Calculated properties

According to GGA-PBEsol, substitutional lithium on the silver site in Ba2Ag (space group P-3m1) (on 1 of 9 sublattice sites) has a density of states within about 0.4 eV of the Fermi level of 1.111 states/eV per atom.

At the TM level, HfZrTi3N5 (space group R3m) shows a density of states within about 0.4 eV of the Fermi level of 0.386 states/eV per atom.

According to GGA-PBEsol, substitutional lead on the aluminum site in L12 Pt3Al (on 1 of 8 sublattice sites) has a substitution energy of 2.6 eV.

According to SCAN+rVV10, a (010)-oriented surface of Ba5SnS6 (space group C2/m) (13.3 Å thick) has a computed smallest direct gap of 2.344 eV.

At the HSE level, a (010)-oriented surface of LaCrOSe2 (space group C2/m) (7.7 Å thick) shows an ionization energy of 4.0 eV.

According to GGA-PBEsol, Al substituting for B (4-fold site) in VB3 (space group C2/m) (1 in 18) has a density of states within about 0.4 eV of the Fermi level of 0.218 states/eV per atom.

At the r²SCAN level, a neutral indium vacancy defect (next to 2 As and 2 P) in In4GaP4As (space group I-4m2) (calculated in a cell of 30 atoms) shows a computed widest gap near the Fermi level of 0.504 eV and a computed gap between filled and empty levels of 0.000 eV.

According to vdW-DF2, a (001)-oriented surface of TiCuSb (space group I4/mmm) (13.4 Å thick) has a surface energy of 0.5 J/m2.

At the HSE level, a (001)-oriented surface of PtPd8Sn2 (space group Immm) (17.8 Å thick) (remark: doubtful: it includes the strain energy of another functional's geometry) shows a surface energy of 1.4 J/m2.

At the GGA-PBEsol level, a neutral Pt-on-Ca antisite in CaYPt2 (space group P4/mmm) (32-atom cell, from the pure elements) shows a defect formation energy of 1.7 eV.

At the GGA-PBEsol level, substitutional tin on the magnesium site in Mg3RhPd2Ga3 (space group P-62m) (on 1 of 9 sublattice sites) shows a density of states within about 0.4 eV of the Fermi level of 0.386 states/eV per atom.

At the LDA level, a (110)-oriented surface of Sc4TiIr5 (space group P4/mmm) (8.7 Å thick) shows a density of states within about 0.2 eV of the Fermi level of 0.713 states/eV per atom.

At the HISS level, a (100)-oriented surface of Cs2ReFBr5 (space group I4mm) (14.9 Å thick) (remark: not the ground state) shows an ionization energy of 7.3 eV.

At the GAM level, the (001) surface of Ba2Se3 (space group P-1) (6.5 Å film) shows a computed smallest direct gap of 1.765 eV.

At the r2SCAN+rVV10 level, a (110)-oriented surface of body-centered tetragonal Ga (18.0 Å thick) shows a computed band gap of 0.0 eV. In experiments on bulk Ga (Cmce), the band gap is 0 eV (a metal, no gap).

At the HSE level, a (100)-oriented surface of LaZnPO (space group P4/nmm) (6.0 Å thick) shows a surface energy of 1.0 J/m2.